Calculated properties

Task: estimate the a collision-limit estimate on PBE0-D3(BJ) result for the gas-phase reaction PH2(NEtMe) → PH2 + NEtMe (remark: not checked against measurements).
Answer: log10 of an upper bound on the high-pressure rate constant in s⁻¹ at 200 °C -9.9, log10 of an upper bound on the high-pressure rate constant in s⁻¹ at 300 °C -4.9 and log10 of an upper bound on the high-pressure rate constant in s⁻¹ at 400 °C -1.4

Task: estimate the a collision-limit estimate on CCSD(T)//PBE0-D3(BJ) result for the gas-phase reaction Cu(acac)(NH3) → Cu(acac) + NH3 (acac: acetylacetonato) (remark: not checked against measurements).
Answer: log10 of an upper bound on the high-pressure rate constant in s⁻¹ at 200 °C 3.6, log10 of an upper bound on the high-pressure rate constant in s⁻¹ at 300 °C 5.9 and log10 of an upper bound on the high-pressure rate constant in s⁻¹ at 400 °C 7.5

Q: What does a collision-limit estimate on ωB97M(2)//PBE0-D3(BJ) give for the gas-phase reaction BH2 → BH + H (remark: not checked against measurements)?
A: The log10 of an upper bound on the high-pressure rate constant in s⁻¹ at 200 °C is -23.1, the log10 of an upper bound on the high-pressure rate constant in s⁻¹ at 300 °C is -16.3 and the log10 of an upper bound on the high-pressure rate constant in s⁻¹ at 400 °C is -11.6.

Q: What does a collision-limit estimate on r²SCAN-D4//PBE0-D3(BJ) give for the gas-phase reaction [Ag(Me-amd)]2 → 2 Ag(Me-amd) (Me-amd: N,N'-dimethylacetamidinato) (remark: not checked against measurements)?
A: The log10 of an upper bound on the high-pressure rate constant in s⁻¹ at 200 °C is -14.6, the log10 of an upper bound on the high-pressure rate constant in s⁻¹ at 300 °C is -8.3 and the log10 of an upper bound on the high-pressure rate constant in s⁻¹ at 400 °C is -4.0.

Task: estimate the a collision-limit estimate on CCSD(T)//PBE0-D3(BJ) result for the gas-phase reaction Ni(CO)3(PH3) → Ni(CO)3 + PH3 (remark: not checked against measurements; the program warned about an electronic state).
Answer: log10 of an upper bound on the high-pressure rate constant in s⁻¹ at 200 °C 5.8, log10 of an upper bound on the high-pressure rate constant in s⁻¹ at 300 °C 7.9 and log10 of an upper bound on the high-pressure rate constant in s⁻¹ at 400 °C 9.3

Task: estimate the a collision-limit estimate on PBE0-D3(BJ) result for the gas-phase reaction TaOCl3 → TaOCl2 + Cl (remark: not checked against measurements).
Answer: log10 of an upper bound on the high-pressure rate constant in s⁻¹ at 200 °C -34.3, log10 of an upper bound on the high-pressure rate constant in s⁻¹ at 300 °C -25.4 and log10 of an upper bound on the high-pressure rate constant in s⁻¹ at 400 °C -19.1

Q: What does a collision-limit estimate on r²SCAN-D4//PBE0-D3(BJ) give for the gas-phase reaction SbH3 → SbH2 + H (remark: not checked against measurements)?
A: The log10 of an upper bound on the high-pressure rate constant in s⁻¹ at 200 °C is -13.1, the log10 of an upper bound on the high-pressure rate constant in s⁻¹ at 300 °C is -7.9 and the log10 of an upper bound on the high-pressure rate constant in s⁻¹ at 400 °C is -4.2.

Task: estimate the a collision-limit estimate on ωB97M(2)//PBE0-D3(BJ) result for the gas-phase reaction SnH3(nPr) → SnH3 + nPr (remark: not checked against measurements).
Answer: log10 of an upper bound on the high-pressure rate constant in s⁻¹ at 200 °C -11.8, log10 of an upper bound on the high-pressure rate constant in s⁻¹ at 300 °C -6.4 and log10 of an upper bound on the high-pressure rate constant in s⁻¹ at 400 °C -2.7